HSE06 on r2SCAN geometries gives an O atom (bonded to 1 Ga and 3 Zn; 3.29 Å from the defect) at an O vacancy holding two H (charge +2; as one H on metal and a hydroxyl; the missing O was bonded to 3 In; nearest metals In at 2.1 Å, In at 2.5 Å, Zn at 2.8 Å, In at 2.9 Å and Zn at 3.4 Å) in amorphous In-Ga-Zn-O (In:Ga:Zn = 4:2:3) (remark: such values missed their lab check; a learned potential made the glass) a NQCC C_Q for ¹⁷O of -3.92 MHz.

LAK on r2SCAN geometries predicts that an O atom (bonded to 3 In; to 3 In and 1 Zn without the defect; 1.82 Å from the defect) at an O vacancy (charge +2; the missing O was bonded to 2 In and 1 Zn; nearest metals In at 2.0 Å, In at 2.1 Å, Zn at 2.3 Å, Ga at 3.1 Å and Zn at 3.2 Å) in amorphous InGaZnO4 of low density (5.24 g/cm³) (remark: such values missed their lab check; a learned potential made the glass; includes a lasting rearrangement of the glass) has a NQCC C_Q for ¹⁷O of 4.61 MHz.

LAK on r2SCAN geometries gives an O atom (bonded to 1 In and 2 Ga; 2.41 Å from the defect) at interstitial H (charge -1; as a hydroxyl; nearest metals Ga at 2.4 Å, In at 2.7 Å, In at 2.8 Å, Zn at 3.0 Å and In at 3.0 Å) in amorphous In-Ga-Zn oxide (In:Ga:Zn = 1:1:2) (remark: such values missed their lab check; a learned potential made the glass; it may ionize in a larger cell; metals trap two of the electrons, and in HSE06 such forms are almost never as stable as charge +1; includes a lasting rearrangement of the glass) a NQCC C_Q for ¹⁷O of 5.08 MHz.

LAK on r2SCAN geometries predicts that an O atom (bonded to 1 Ga and 2 Zn; 2.73 Å from the defect) at interstitial H (charge -1; as a hydroxyl; nearest metals Zn at 2.3 Å, Ga at 2.4 Å, Ga at 2.4 Å, In at 2.8 Å and In at 3.2 Å) in amorphous In-Ga-Zn oxide (In:Ga:Zn = 1:3:2) (remark: such values missed their lab check; a learned potential made the glass; metals trap two of the electrons, and in HSE06 such forms are almost never as stable as charge +1; includes a lasting rearrangement of the glass) has a NQCC C_Q for ¹⁷O of 4.07 MHz.

LAK on r2SCAN geometries gives an O atom (neighbours Ga at 1.83 Å (which has 4 O), Zn at 1.90 Å (3 O), Zn at 2.01 Å (4 O); 2.82 Å from the defect) at an O vacancy (charge 0; the missing O was bonded to 1 Ga and 3 Zn; nearest metals Zn at 1.5 Å, Ga at 1.7 Å, Zn at 2.0 Å, Zn at 3.1 Å and Zn at 3.2 Å) in amorphous oxide of Ga and Zn in the atomic ratio 1:2 (remark: such values missed their lab check; a learned potential made the glass) a NQCC C_Q for ¹⁷O of 4.00 MHz and a quadrupole asymmetry parameter η of 0.11.

HSE06 on r2SCAN geometries predicts that an O atom (bonded to 3 Ga; 3.06 Å from the defect) at interstitial H (charge -1; as H on metal; nearest metals Ga at 1.7 Å, In at 2.0 Å, Ga at 3.1 Å, Ga at 3.2 Å and Ga at 3.2 Å) in amorphous oxide of In and Ga in the atomic ratio 1:5 (remark: such values missed their lab check; a learned potential made the glass; usually not the lowest form at this charge; includes a lasting rearrangement of the glass; the sign means little, as η is near 1) has a NQCC C_Q for ¹⁷O of 4.11 MHz.

LAK on r2SCAN geometries predicts that an O atom (neighbours Zn at 1.89 Å (which has 3 O), Zn at 1.94 Å (3 O), Zn at 1.99 Å (4 O), In at 2.23 Å (6 O); 3.45 Å from the defect) at an O vacancy (charge +2; the missing O was bonded to 4 Zn; nearest metals Zn at 2.1 Å, Zn at 2.5 Å, Zn at 2.6 Å, Zn at 2.7 Å and Zn at 3.7 Å) in amorphous oxide of In and Zn in the atomic ratio 1:5 (remark: such values missed their lab check; a learned potential made the glass; includes a lasting rearrangement of the glass) has a NQCC C_Q for ¹⁷O of 2.53 MHz and a quadrupole asymmetry parameter η of 0.35.

DFT (r2SCAN) gives an O atom (bonded to 2 In and 2 Zn; 3.16 Å from the defect) at interstitial H (charge -1; as a hydroxyl; nearest metals Zn at 2.3 Å, Zn at 2.5 Å, Zn at 2.6 Å, In at 2.7 Å and Zn at 3.0 Å) in amorphous oxide of In and Zn in the atomic ratio 1:3 (remark: such values missed their lab check; a learned potential made the glass; it may ionize in a larger cell; metals trap two of the electrons, and in HSE06 such forms are almost never as stable as charge +1) a NQCC C_Q for ¹⁷O of 1.39 MHz and a quadrupole asymmetry parameter η of 0.83.

LAK on r2SCAN geometries gives an O atom (bonded to 3 Zn; 3.04 Å from the defect) at an O vacancy (charge +2; the missing O was bonded to 2 Ga and 2 Zn; nearest metals Zn at 2.4 Å, Ga at 2.4 Å, Zn at 2.5 Å, Ga at 3.0 Å and Zn at 3.1 Å) in amorphous In-Ga-Zn-O (In:Ga:Zn = 1:3:6) (remark: such values missed their lab check; a learned potential made the glass) a NQCC C_Q for ¹⁷O of 4.66 MHz.

HSE06 on r2SCAN geometries gives an O atom (bonded to 3 In; 3.13 Å from the defect) at an O vacancy holding two H (charge 0; as two H on metals; the missing O was bonded to 2 In, 1 Ga and 1 Zn; nearest metals In at 2.1 Å, In at 2.1 Å, Ga at 2.3 Å, Zn at 2.8 Å and Ga at 3.3 Å) in amorphous In-Ga-Zn-O (In:Ga:Zn = 3:1:2) (remark: such values missed their lab check; a learned potential made the glass; includes a lasting rearrangement of the glass) a NQCC C_Q for ¹⁷O of 4.29 MHz.

DFT (r2SCAN) gives an O atom (bonded to 1 In, 1 Ga and 1 Zn; 2.82 Å from the defect) at interstitial H (charge -1; as H on metal; nearest metals Ga at 1.6 Å, In at 2.2 Å, Ga at 3.0 Å, Zn at 3.0 Å and Ga at 3.3 Å) in amorphous In-Ga-Zn-O (In:Ga:Zn = 2:3:1) (remark: such values missed their lab check; a learned potential made the glass; usually not the lowest form at this charge; includes a lasting rearrangement of the glass) a NQCC C_Q for ¹⁷O of 5.21 MHz and a quadrupole asymmetry parameter η of 0.43.

DFT (r2SCAN) predicts that an O atom (bonded to 2 In, 1 Ga and 1 Zn; 2.94 Å from the defect) at an O vacancy holding one H (charge +1; as H on metal; the missing O was bonded to 1 Ga and 2 Zn; nearest metals Ga at 1.8 Å, Zn at 2.0 Å, Zn at 2.3 Å, Zn at 2.9 Å and Zn at 3.2 Å) in amorphous In-Ga-Zn-O (In:Ga:Zn = 5:1:3) (remark: such values missed their lab check; a learned potential made the glass) has a NQCC C_Q for ¹⁷O of 2.10 MHz and a quadrupole asymmetry parameter η of 0.61.

HSE06 on r2SCAN geometries gives an O atom (bonded to 1 In, 1 Ga and 2 Zn; 3.96 Å from the defect) at interstitial H (charge +1; as a hydroxyl; nearest metals Ga at 2.5 Å, Zn at 2.5 Å, In at 3.0 Å, Ga at 3.4 Å and In at 3.4 Å) in amorphous In-Ga-Zn-O (In:Ga:Zn = 1:4:1) (remark: such values missed their lab check; a learned potential made the glass) a NQCC C_Q for ¹⁷O of -1.46 MHz.

DFT (r2SCAN) gives an O atom (bonded to 2 In and 1 Ga; 2.93 Å from the defect) at an O vacancy holding two H (charge 0; as two H on metals; the missing O was bonded to 1 In and 2 Ga; nearest metals Ga at 1.9 Å, Ga at 2.0 Å, In at 2.2 Å, In at 3.2 Å and Ga at 3.2 Å) in amorphous In-Ga oxide (In:Ga = 1:1) (remark: such values missed their lab check; a learned potential made the glass; the sign means little, as η is near 1) a NQCC C_Q for ¹⁷O of 5.82 MHz and a quadrupole asymmetry parameter η of 0.92.

r2SCAN with semicore states predicts that an O atom (bonded to 2 In and 1 Ga at 1.86 to 2.32 Å) in amorphous In-Ga-Zn oxide (In:Ga:Zn = 10:1:1) (defect-free, quenched sample 4) (remark: such values missed their lab check; a learned potential made the glass) has a NQCC C_Q for ¹⁷O of 4.77 MHz.

DFT (r2SCAN) gives an O atom (bonded to 5 Zn; 3.43 Å from the defect) at interstitial H (charge -1; as H on metal; nearest metals Ga at 1.6 Å, Zn at 2.0 Å, Zn at 2.8 Å, Zn at 2.9 Å and Zn at 3.1 Å) in amorphous oxide of Ga and Zn in the atomic ratio 1:5 (remark: such values missed their lab check; a learned potential made the glass; usually not the lowest form at this charge; includes a lasting rearrangement of the glass; the sign means little, as η is near 1) a NQCC C_Q for ¹⁷O of 1.66 MHz and a quadrupole asymmetry parameter η of 0.92.

HSE06 on r2SCAN geometries gives an O atom (bonded to 3 In; 3.69 Å from the defect) at interstitial H (charge -1; as a hydroxyl; nearest metals Zn at 2.5 Å, In at 2.6 Å, Ga at 2.6 Å, Zn at 2.6 Å and Zn at 2.7 Å) in amorphous In-Ga-Zn-O (In:Ga:Zn = 2:1:2) (remark: such values missed their lab check; a learned potential made the glass; it may ionize in a larger cell; metals trap two of the electrons, and in HSE06 such forms are almost never as stable as charge +1) a NQCC C_Q for ¹⁷O of 6.55 MHz.

LAK on r2SCAN geometries gives an O atom (bonded to 1 In and 3 Zn; 3.18 Å from the defect) at interstitial H (charge -1; as H on metal; nearest metals Zn at 1.7 Å, Zn at 1.7 Å, Ga at 2.8 Å, Zn at 3.0 Å and In at 3.1 Å) in amorphous In-Ga-Zn oxide (In:Ga:Zn = 5:1:6) (remark: such values missed their lab check; a learned potential made the glass; usually not the lowest form at this charge) a NQCC C_Q for ¹⁷O of -2.14 MHz.

DFT (r2SCAN) gives an O atom (bonded to 1 In and 3 Zn; 3.58 Å from the defect) at interstitial H (charge +1; as a hydroxyl; nearest metals Zn at 2.5 Å, Zn at 2.6 Å, In at 2.6 Å, In at 2.6 Å and Zn at 2.8 Å) in amorphous oxide of In and Zn in the atomic ratio 1:2 (remark: such values missed their lab check; a learned potential made the glass) a NQCC C_Q for ¹⁷O of 1.90 MHz and a quadrupole asymmetry parameter η of 0.08.

LAK on r2SCAN geometries gives an O atom (bonded to 3 Ga; 2.80 Å from the defect) at interstitial H (charge -1; as a hydroxyl; nearest metals Ga at 2.5 Å, Ga at 2.6 Å, Ga at 2.6 Å, In at 2.7 Å and Ga at 3.4 Å) in amorphous In-Ga-Zn-O (In:Ga:Zn = 1:2:1) (remark: such values missed their lab check; a learned potential made the glass; metals trap two of the electrons, and in HSE06 such forms are almost never as stable as charge +1; includes a lasting rearrangement of the glass) a NQCC C_Q for ¹⁷O of 3.97 MHz.

LAK on r2SCAN geometries predicts that an O atom (bonded to 3 In; 3.57 Å from the defect) at interstitial H (charge -1; as H on metal; nearest metals In at 1.8 Å, In at 1.9 Å, Zn at 3.1 Å, In at 3.3 Å and Ga at 3.3 Å) in amorphous In-Ga-Zn oxide (In:Ga:Zn = 4:1:1) (remark: such values missed their lab check; a learned potential made the glass; usually not the lowest form at this charge) has a NQCC C_Q for ¹⁷O of 4.52 MHz.

LAK on r2SCAN geometries predicts that an O atom (bonded to 2 Ga and 1 Zn; 2.80 Å from the defect) at an O vacancy (charge +2; the missing O was bonded to 3 Ga and 1 Zn; nearest metals Ga at 2.1 Å, Ga at 2.3 Å, Ga at 2.8 Å, Zn at 2.9 Å and Ga at 3.1 Å) in amorphous oxide of Ga and Zn in the atomic ratio 5:1 (remark: such values missed their lab check; a learned potential made the glass; includes a lasting rearrangement of the glass) has a NQCC C_Q for ¹⁷O of 5.08 MHz.

DFT (r2SCAN) predicts that an O atom (bonded to 4 In; 3.28 Å from the defect) at an O vacancy holding one H (charge -1; as H on metal; the missing O was bonded to 3 In; nearest metals In at 1.4 Å, In at 1.9 Å, In at 2.3 Å, In at 3.1 Å and In at 3.8 Å) in non-crystalline In2O3 (remark: such values missed their lab check; a learned potential made the glass; metals trap two of the electrons, and in HSE06 such forms are almost never as stable as charge +1) has a NQCC C_Q for ¹⁷O of 3.87 MHz and a quadrupole asymmetry parameter η of 0.66.

DFT (r2SCAN) gives an O atom (bonded to 1 In and 2 Ga; 3.72 Å from the defect) at interstitial H (charge -1; as H on metal; nearest metals Zn at 1.7 Å, Zn at 1.8 Å, In at 2.1 Å, In at 3.1 Å and In at 3.3 Å) in amorphous In-Ga-Zn-O (In:Ga:Zn = 2:1:1) (remark: such values missed their lab check; a learned potential made the glass; usually not the lowest form at this charge) a NQCC C_Q for ¹⁷O of 4.26 MHz and a quadrupole asymmetry parameter η of 0.47.